Calculated properties

## 4H-germanium, (0001) surface, 6.7 Å film, hydrogen-capped
DFT-PBEsol results
E_surf with the bulk solid and H₂ molecules as reference states: 0.187 J/m²

## zinc-blende Si₀.₅Ge₀.₅, (110) surface, 5.9 Å film, hydrogen-capped
DFT-PBEsol results
E_surf with the bulk solid and H₂ molecules as reference states: 0.257 J/m²

## elemental silicon-I, (111) surface, 19.0 Å film, hydrogen-capped
DFT-PBEsol results
remark: doubtful: it includes the strain energy of another functional's geometry
E_surf with the bulk solid and H₂ molecules as reference states: 0.148 J/m²

## 4H-SiC [P63mc], (10-10) surface, 8.0 Å film, hydrogen-capped
DFT (LDA) results
remark: doubtful: it includes the strain energy of another functional's geometry
E_surf with the bulk solid and H₂ molecules as reference states: -0.150 J/m²